* MoOBr4/Mo(110) adsorption system: r2SCAN+rVV10//rev-vdW-DF2 (remark: the same calculation in rev-vdW-DF2 missed its lab check on binding energies; some starts fell apart, so it may be short-lived) ΔG of adsorption at 200 °C and a pressure of 10 Pa, harmonic adsorbate model -5.84 eV, ΔG of adsorption at 300 °C and a pressure of 10 Pa, harmonic adsorbate model -5.56 eV, ΔG of adsorption at 400 °C and a pressure of 10 Pa, harmonic adsorbate model -5.29 eV
* Al(CH3)2Cl surface species on a RuAl(100) slab with aluminum termination: optB88-vdW//rev-vdW-DF2 (remark: the same calculation in rev-vdW-DF2 missed its lab check on binding energies) ΔG of adsorption at 200 °C and a pressure of 10 Pa, harmonic adsorbate model -0.34 eV, ΔG of adsorption at 300 °C and a pressure of 10 Pa, harmonic adsorbate model -0.05 eV, ΔG of adsorption at 400 °C and a pressure of 10 Pa, harmonic adsorbate model 0.23 eV
* C2H4 adsorbed on Ru(10-11): r2SCAN+rVV10//rev-vdW-DF2 (remark: the same calculation in rev-vdW-DF2 missed its lab check on binding energies) ΔG of adsorption at 200 °C and a pressure of 10 Pa, harmonic adsorbate model -0.71 eV, ΔG of adsorption at 300 °C and a pressure of 10 Pa, harmonic adsorbate model -0.46 eV, ΔG of adsorption at 400 °C and a pressure of 10 Pa, harmonic adsorbate model -0.21 eV
* CH3NC(CH3)NCH2 adsorbate on Ru/Si-terminated RuSi(110) in the CsCl structure: rev-vdW-DF2 (remark: this method missed its lab check on binding energies) ΔG of adsorption at 200 °C and a pressure of 10 Pa, harmonic adsorbate model -0.85 eV, ΔG of adsorption at 300 °C and a pressure of 10 Pa, harmonic adsorbate model -0.54 eV, ΔG of adsorption at 400 °C and a pressure of 10 Pa, harmonic adsorbate model -0.23 eV
* Rh(acac)(cod) adsorbed on Rh(111), acac: acetylacetonate, cod: 1,5-cyclooctadiene: r2SCAN+rVV10//rev-vdW-DF2 (remark: the same calculation in rev-vdW-DF2 missed its lab check on binding energies; the slab's lower magnetic state isn't used) ΔG of adsorption at 200 °C and a pressure of 10 Pa, harmonic adsorbate model -1.84 eV, ΔG of adsorption at 300 °C and a pressure of 10 Pa, harmonic adsorbate model -1.51 eV, ΔG of adsorption at 400 °C and a pressure of 10 Pa, harmonic adsorbate model -1.18 eV
* HN(CH3)2 on Si-terminated tetragonal MoSi2(112): rev-vdW-DF2 (remark: this method missed its lab check on binding energies) ΔG of adsorption at 200 °C and a pressure of 10 Pa, harmonic adsorbate model -0.10 eV, ΔG of adsorption at 300 °C and a pressure of 10 Pa, harmonic adsorbate model 0.15 eV, ΔG of adsorption at 400 °C and a pressure of 10 Pa, harmonic adsorbate model 0.40 eV
* IrF5(ads) on IrSi(011) (b < a < c setting) with outermost Si layer: r2SCAN+rVV10//rev-vdW-DF2 (remark: the same calculation in rev-vdW-DF2 missed its lab check on binding energies; some starts fell apart, so it may be short-lived) ΔG of adsorption at 200 °C and a pressure of 10 Pa, harmonic adsorbate model -4.89 eV, ΔG of adsorption at 300 °C and a pressure of 10 Pa, harmonic adsorbate model -4.60 eV, ΔG of adsorption at 400 °C and a pressure of 10 Pa, harmonic adsorbate model -4.31 eV
* N2 adsorbed on W(110): r2SCAN+rVV10//rev-vdW-DF2 (remark: the same calculation in rev-vdW-DF2 missed its lab check on binding energies) ΔG of adsorption at 200 °C and a pressure of 10 Pa, harmonic adsorbate model -0.87 eV, ΔG of adsorption at 300 °C and a pressure of 10 Pa, harmonic adsorbate model -0.63 eV, ΔG of adsorption at 400 °C and a pressure of 10 Pa, harmonic adsorbate model -0.39 eV
* AlH2(CH3) adsorbed on Al/Ni-terminated NiAl(110): RPBE//rev-vdW-DF2 (remark: the same calculation in rev-vdW-DF2 missed its lab check on binding energies) ΔG of adsorption at 200 °C and a pressure of 10 Pa, harmonic adsorbate model -0.27 eV, ΔG of adsorption at 300 °C and a pressure of 10 Pa, harmonic adsorbate model 0.00 eV, ΔG of adsorption at 400 °C and a pressure of 10 Pa, harmonic adsorbate model 0.26 eV
* SiI3CH3 surface species on a TaSi2(10-12) slab with silicon termination: optB88-vdW//rev-vdW-DF2 (remark: the same calculation in rev-vdW-DF2 missed its lab check on binding energies) ΔG of adsorption at 200 °C and a pressure of 10 Pa, harmonic adsorbate model 0.62 eV, ΔG of adsorption at 300 °C and a pressure of 10 Pa, harmonic adsorbate model 0.89 eV, ΔG of adsorption at 400 °C and a pressure of 10 Pa, harmonic adsorbate model 1.15 eV
* atomic F adsorbed on Si-terminated CoSi2(111): r2SCAN+rVV10//rev-vdW-DF2 (remark: the same calculation in rev-vdW-DF2 missed its lab check on binding energies) ΔG of adsorption at 200 °C and a pressure of 10 Pa, harmonic adsorbate model -3.87 eV, ΔG of adsorption at 300 °C and a pressure of 10 Pa, harmonic adsorbate model -3.67 eV, ΔG of adsorption at 400 °C and a pressure of 10 Pa, harmonic adsorbate model -3.46 eV
* H2O bound to the (001) face of β-Mo2N terminated by both molybdenum and nitrogen: RPBE//rev-vdW-DF2 (remark: the same calculation in rev-vdW-DF2 missed its lab check on binding energies) ΔG of adsorption at 200 °C and a pressure of 10 Pa, harmonic adsorbate model 0.75 eV, ΔG of adsorption at 300 °C and a pressure of 10 Pa, harmonic adsorbate model 0.96 eV, ΔG of adsorption at 400 °C and a pressure of 10 Pa, harmonic adsorbate model 1.18 eV
* atomic I adsorbed on Si-terminated C54-TiSi2(111): r2SCAN+rVV10//rev-vdW-DF2 (remark: the same calculation in rev-vdW-DF2 missed its lab check on binding energies) ΔG of adsorption at 200 °C and a pressure of 10 Pa, harmonic adsorbate model -1.48 eV, ΔG of adsorption at 300 °C and a pressure of 10 Pa, harmonic adsorbate model -1.27 eV, ΔG of adsorption at 400 °C and a pressure of 10 Pa, harmonic adsorbate model -1.07 eV
* CF2CCHCCF(ads) on Al-terminated CuAl2(001), θ phase: RPBE//rev-vdW-DF2 (remark: the same calculation in rev-vdW-DF2 missed its lab check on binding energies) ΔG of adsorption at 200 °C and a pressure of 10 Pa, harmonic adsorbate model -1.79 eV, ΔG of adsorption at 300 °C and a pressure of 10 Pa, harmonic adsorbate model -1.46 eV, ΔG of adsorption at 400 °C and a pressure of 10 Pa, harmonic adsorbate model -1.14 eV
* adsorbed SiCl3OC(CH3)(CHC(CH3)(O)) on NiSi2(111) with Si termination: rev-vdW-DF2 (remark: this method missed its lab check on binding energies; a lower, chelated state may have been missed) ΔG of adsorption at 200 °C and a pressure of 10 Pa, harmonic adsorbate model -0.13 eV, ΔG of adsorption at 300 °C and a pressure of 10 Pa, harmonic adsorbate model 0.18 eV, ΔG of adsorption at 400 °C and a pressure of 10 Pa, harmonic adsorbate model 0.48 eV
* CH2NH adsorbed on Si-terminated ZrSi2(021) (axes c < a < b): RPBE//rev-vdW-DF2 (remark: the same calculation in rev-vdW-DF2 missed its lab check on binding energies) ΔG of adsorption at 200 °C and a pressure of 10 Pa, harmonic adsorbate model 0.20 eV, ΔG of adsorption at 300 °C and a pressure of 10 Pa, harmonic adsorbate model 0.48 eV, ΔG of adsorption at 400 °C and a pressure of 10 Pa, harmonic adsorbate model 0.75 eV
* CH3NCH2 adsorbed on Si-terminated tetragonal WSi2(112): optB88-vdW//rev-vdW-DF2 (remark: the same calculation in rev-vdW-DF2 missed its lab check on binding energies; the surface itself rearranges) ΔG of adsorption at 200 °C and a pressure of 10 Pa, harmonic adsorbate model -0.42 eV, ΔG of adsorption at 300 °C and a pressure of 10 Pa, harmonic adsorbate model -0.14 eV, ΔG of adsorption at 400 °C and a pressure of 10 Pa, harmonic adsorbate model 0.13 eV
* CH3C(CH2)NH2 adsorbed on the Ni/Si termination of NiSi(111): rev-vdW-DF2 (remark: this method missed its lab check on binding energies) ΔG of adsorption at 200 °C and a pressure of 10 Pa, harmonic adsorbate model -0.80 eV, ΔG of adsorption at 300 °C and a pressure of 10 Pa, harmonic adsorbate model -0.50 eV, ΔG of adsorption at 400 °C and a pressure of 10 Pa, harmonic adsorbate model -0.19 eV
* CO adsorbate on Si-terminated RhSi(011) with the MnP structure (lattice axes b < a < c): optB88-vdW//rev-vdW-DF2 (remark: the same calculation in rev-vdW-DF2 missed its lab check on binding energies) ΔG of adsorption at 200 °C and a pressure of 10 Pa, harmonic adsorbate model -0.06 eV, ΔG of adsorption at 300 °C and a pressure of 10 Pa, harmonic adsorbate model 0.18 eV, ΔG of adsorption at 400 °C and a pressure of 10 Pa, harmonic adsorbate model 0.41 eV
* Si2Cl6 adsorbed on the Co/Si termination of CoSi(100): r2SCAN+rVV10//rev-vdW-DF2 (remark: the same calculation in rev-vdW-DF2 missed its lab check on binding energies; some starts fell apart, so it may be short-lived; the slab's lower magnetic state isn't used) ΔG of adsorption at 200 °C and a pressure of 10 Pa, harmonic adsorbate model -0.48 eV, ΔG of adsorption at 300 °C and a pressure of 10 Pa, harmonic adsorbate model -0.20 eV, ΔG of adsorption at 400 °C and a pressure of 10 Pa, harmonic adsorbate model 0.08 eV
* Al(N(CH3)2)F2 adsorbed on Al-terminated γ-TiAl(110): r2SCAN+rVV10//rev-vdW-DF2 (remark: the same calculation in rev-vdW-DF2 missed its lab check on binding energies; the slab's lower magnetic state isn't used) ΔG of adsorption at 200 °C and a pressure of 10 Pa, harmonic adsorbate model -1.39 eV, ΔG of adsorption at 300 °C and a pressure of 10 Pa, harmonic adsorbate model -1.10 eV, ΔG of adsorption at 400 °C and a pressure of 10 Pa, harmonic adsorbate model -0.82 eV
* CH3CH2I adsorbed on Ir(111): rev-vdW-DF2 (remark: this method missed its lab check on binding energies) ΔG of adsorption at 200 °C and a pressure of 10 Pa, harmonic adsorbate model 0.05 eV, ΔG of adsorption at 300 °C and a pressure of 10 Pa, harmonic adsorbate model 0.30 eV, ΔG of adsorption at 400 °C and a pressure of 10 Pa, harmonic adsorbate model 0.54 eV
* Ni(EtCp)2 adsorbed on Ni-terminated δ-Ni2Si(100) (axes b < a < c): rev-vdW-DF2 (remark: this method missed its lab check on binding energies) ΔG of adsorption at 200 °C and a pressure of 10 Pa, harmonic adsorbate model -0.55 eV, ΔG of adsorption at 300 °C and a pressure of 10 Pa, harmonic adsorbate model -0.24 eV, ΔG of adsorption at 400 °C and a pressure of 10 Pa, harmonic adsorbate model 0.08 eV
* TaF5 adsorbed on Al-terminated Al3Ta(110): r2SCAN+rVV10//rev-vdW-DF2 (remark: the same calculation in rev-vdW-DF2 missed its lab check on binding energies) ΔG of adsorption at 200 °C and a pressure of 10 Pa, harmonic adsorbate model -1.14 eV, ΔG of adsorption at 300 °C and a pressure of 10 Pa, harmonic adsorbate model -0.86 eV, ΔG of adsorption at 400 °C and a pressure of 10 Pa, harmonic adsorbate model -0.57 eV
* AlHCl2 surface species on an Al3Ti(110) slab with aluminum termination: rev-vdW-DF2 (remark: this method missed its lab check on binding energies) ΔG of adsorption at 200 °C and a pressure of 10 Pa, harmonic adsorbate model -0.65 eV, ΔG of adsorption at 300 °C and a pressure of 10 Pa, harmonic adsorbate model -0.39 eV, ΔG of adsorption at 400 °C and a pressure of 10 Pa, harmonic adsorbate model -0.13 eV
* AlHCl2 adsorbed on the Al/Sc termination of Al3Sc(111): rev-vdW-DF2 (remark: this method missed its lab check on binding energies) ΔG of adsorption at 200 °C and a pressure of 10 Pa, harmonic adsorbate model -0.44 eV, ΔG of adsorption at 300 °C and a pressure of 10 Pa, harmonic adsorbate model -0.19 eV, ΔG of adsorption at 400 °C and a pressure of 10 Pa, harmonic adsorbate model 0.05 eV
* HCN adsorbed on the N/Ti termination of TiN(100): rev-vdW-DF2 (remark: this method missed its lab check on binding energies) ΔG of adsorption at 200 °C and a pressure of 10 Pa, harmonic adsorbate model 0.54 eV, ΔG of adsorption at 300 °C and a pressure of 10 Pa, harmonic adsorbate model 0.79 eV, ΔG of adsorption at 400 °C and a pressure of 10 Pa, harmonic adsorbate model 1.04 eV
* Si(CH3)3(N(C(CH3)(NCH(CH3)2))(CH(CH3)2)) adsorbed on Cu(111): r2SCAN+rVV10//rev-vdW-DF2 (remark: the same calculation in rev-vdW-DF2 missed its lab check on binding energies) ΔG of adsorption at 200 °C and a pressure of 10 Pa, harmonic adsorbate model 0.27 eV, ΔG of adsorption at 300 °C and a pressure of 10 Pa, harmonic adsorbate model 0.55 eV, ΔG of adsorption at 400 °C and a pressure of 10 Pa, harmonic adsorbate model 0.82 eV
* CH3NCH2 adsorbed on the Al/Co termination of CoAl(110): optB88-vdW//rev-vdW-DF2 (remark: the same calculation in rev-vdW-DF2 missed its lab check on binding energies) ΔG of adsorption at 200 °C and a pressure of 10 Pa, harmonic adsorbate model -0.54 eV, ΔG of adsorption at 300 °C and a pressure of 10 Pa, harmonic adsorbate model -0.26 eV, ΔG of adsorption at 400 °C and a pressure of 10 Pa, harmonic adsorbate model 0.02 eV
* C2H6 adsorbed on the Al/Ir termination of IrAl(110): r2SCAN+rVV10//rev-vdW-DF2 (remark: the same calculation in rev-vdW-DF2 missed its lab check on binding energies) ΔG of adsorption at 200 °C and a pressure of 10 Pa, harmonic adsorbate model 0.68 eV, ΔG of adsorption at 300 °C and a pressure of 10 Pa, harmonic adsorbate model 0.87 eV, ΔG of adsorption at 400 °C and a pressure of 10 Pa, harmonic adsorbate model 1.05 eV
* CHCOH/Co(0001) adsorption system: optB88-vdW//rev-vdW-DF2 (remark: the same calculation in rev-vdW-DF2 missed its lab check on binding energies) ΔG of adsorption at 200 °C and a pressure of 10 Pa, harmonic adsorbate model -1.81 eV, ΔG of adsorption at 300 °C and a pressure of 10 Pa, harmonic adsorbate model -1.54 eV, ΔG of adsorption at 400 °C and a pressure of 10 Pa, harmonic adsorbate model -1.26 eV